Simulation summary

According to RPBE on rescaled r2SCAN geometries, a freestanding 0.49-nm-thick (110)-oriented thin film of ZrN (zirconium nitride) in Fm-3m (3-layer slab) has a density of states at the Fermi level of 0.478 states/(eV atom).
According to ωB97M-V/C-PCM//B3LYP-D4 with no outer waters and a literature proton hydration energy, the dissociation C2H5NO2 ⇌ C2H4NO2⁻ + H⁺ in water (ligand, in any protonation state: glycinate) (remark: the same calculation in ωB97M-V/SMD missed its lab check) has a pKa at 25 °C of 9.6.
According to r²SCAN, B at the Σ3 (111)[1-10] symmetric tilt grain boundary in fcc Rh (most stable interstitial site, one solute atom per 0.75 nm²) (remark: this method missed its lab check) has a segregation energy from an interstitial site in bulk Rh (negative if bound) of 0.01 eV.
At the HSE06 ΔSCF on r2SCAN+rVV10 geometries level, a surface Zn atom (bonded to 3 O, and to C of the adsorbate; 1.6 Å below the adsorbate-free surface's top heavy atom) beside intact adsorbed InEt3 on clean amorphous InGaZnO4 surface (at a coverage of 0.86/nm²) (remark: its lab check passed, but had no case like this; one small patch, and a learned potential made the glass; its calibration, in a metal, may not carry over; at best metastable, as a reacted form is lower) shows a core-level Zn 2p3/2 binding energy (from the vacuum level of the adsorbate-free surface, calibrated to one measured line) of 1027.44 eV.
At the LAK on r2SCAN geometries level, rhombohedral (R3m) InGaZnO4 in which 6.25% of the In is replaced by Al ([Al] = 7.7×10²⁰ cm⁻³) (crystal with separate Ga and Zn layers, neutral dopants in a periodic supercell, undoped r2SCAN lattice parameters, without SOC) (remark: not checked against measurements) shows a calculated band gap of the undoped host of 1.978 eV and a calculated gap between the doped cell's filled and empty bands (at the sampled k-points) of 1.979 eV.
At the LAK on r2SCAN geometries level, an O atom (bonded to 3 In at 2.07 to 2.09 Å) in In2O3 in the amorphous state (sample 2, generated by quenching, no defect introduced) (remark: such values missed their lab check; a learned potential made the glass) shows a quadrupole coupling C_Q of ¹⁷O of 3.57 MHz.
At the HSE06 level, an O vacancy near the interface of amorphous Al2O3 on amorphous InGaZn4O7 (1.4 Å into the amorphous InGaZn4O7 from interface 2, at a site bonded to 2 In + 2 Zn) (remark: one site in one model; a metastable level; the glass itself may hold the carrier; this method missed its lab check; includes rebonding) shows a vertical level above valence band of amorphous InGaZn4O7 (charge +1 to 0) of 2.96 eV, a relaxation energy after the vertical transition (charge +1 to 0) of 0.97 eV, a vertical level above valence band of amorphous InGaZn4O7 (charge 0 to +1) of 0.80 eV, a relaxation energy after the vertical transition (charge 0 to +1) of 1.19 eV and a mass-weighted displacement ΔQ between the charge states (+1/0) of 6.0 amu^½ Å.
According to DD-PBE0 + transition-state theory with r2SCAN prefactors, two H sitting in one O vacancy of amorphous Ga-Zn oxide having Ga:Zn = 1:1 (site average) (remark: a learned potential made the glass; not checked against measurements) has a log10 of the lowest-barrier hop's rate per second (charge 0, from two H on metals to H2, at 100 °C) of -6.0, a log10 of the lowest-barrier hop's rate per second (charge 0, from two H on metals to H2, at 250 °C) of -0.4 and a log10 of the lowest-barrier hop's rate per second (charge 0, from two H on metals to H2, at 400 °C) of 2.8.